DFT results

## monoclinic HfO2 (P21/c), N on O's site next to Zr on Hf's site, charge 0, spin 1/2, on the O site with 3 Hf at a mean 2.08 Å, about C1 symmetry, nucleus: O with 3 Hf at 2.14 to 2.26 Å and 1 Zr at 2.25 Å, 2.97 Å from the atom with the most spin
r2SCAN on HSE06 geometries results
remark: this charge is never the stable one
quadrupole coupling eQVzz/h of ¹⁷O: -0.60 MHz
net spin on the atom (in its Voronoi cell): 0.016 electrons